Ba3 O5 Sn1 (I4/mcm) by DFT (r2SCAN) → density 6.10 g/cm³, energy above competing phases 111 meV/atom, cohesive energy 5.15 eV/atom
perovskite potassium zinc trifluoride by DFT (r2SCAN) → net magnetic moment 0.00 μB/atom
Ag4GeTe4 (Cmcm) by hybrid DFT (HSE06) (remark: without spin-orbit coupling) → theoretical band gap 0.00 eV
ZnAl2GeN4 (Pmn21), temperature: 300, bands: hse06, carriers: electrons, doping: 19 by AMSET without the carriers' screening of phonons (r2SCAN's bands fitted to HSE06's, with spin-orbit coupling) → Seebeck coefficient with 10¹⁹ electrons per cm³ at 300 K by AMSET -121 μV/K, peak power factor with electrons at 300 K by AMSET 4.9 μW/(cm K²), peak power factor with electrons at 300 K by AMSET along the best axis 5.1 μW/(cm K²), ratio of the best axis's peak power factor with electrons at 300 K by AMSET to the worst axis's at that doping 1.1, peak figure of merit with electrons at 300 K for an assumed lattice 0.14
cubic perovskite BaMoO3 (Pm-3m), wavelength: 633, thickness: 10 by PBEsol, for the best-conducting or the mean polarisation → energy of the lowest plasmon for the best-conducting or the mean polarisation 2.28 eV
Ca4Sb2O9 (P-3c1) by DFT (r2SCAN) → net magnetic moment 0.00 μB/atom
Ge1 S1 Se1 (P21/c) by Boltzmann equation in r2SCAN+rVV10 → share of the lattice thermal conductivity that is tunnelling between modes at 300 K by the Boltzmann equation in r2SCAN 2.70 %, ratio of the best direction's lattice thermal conductivity to the worst's at 300 K by the Boltzmann equation in r2SCAN 3.71, lattice thermal conductivity in its worst direction at 300 K by the Boltzmann equation in r2SCAN 1.11 W/(m K), mean width of the phonons, as a share of their frequency, at 300 K by the Boltzmann equation in r2SCAN 1.04 %, mean lattice thermal conductivity in r2SCAN with dispersion forces at 300 K 2.5 W/(m K)
Mn3 Zn11(021) surface (Immm) by DFT (r2SCAN) → work function 4.30 eV
Ge2 O6 Zr1 (P42/mnm) by r2SCAN+rVV10 → volume 10.4 Å³/atom
LiVO3 (R-3) by DFT (r2SCAN) → net magnetic moment 0.00 μB/atom
Ag2 Cd1 S2 Se2 Sn1 (C2) by HSE06+D3 → volume 25.2 Å³/atom
indium(II) oxide (InO) (Pm-3m) by r2SCAN, from the Fermi surface → mean plasma frequency 5.99 eV